[DFT (r2SCAN)] SnSiGe2 (P1), As substituting for Ge (site 8 of 8), 1 in 16: lattice parameter along the a axis = 4.139 Å, lattice parameter b = 7.203 Å, c = 13.59 Å, mean dopant-site bond length (CN = 4) = 2.618 Å, volumetric strain based on volume per atom = 0.877 %
[HSE12s] LaNbO4 (I4_1/a), (101) surface, d_slab = 14.6 Å: E_vac − E_VBM = 6.5 eV
[MEAM (force field)] L21-TiNi2Al: mean atomic volume = 12 Å³ per atom
[DFT (LDA)] PbSnSTe (P-1), I_Te center (next to 4 Pb and 2 Sn), 1 of 8 replaced: theoretical highest occupied to lowest unoccupied eigenvalue gap = 0.000 eV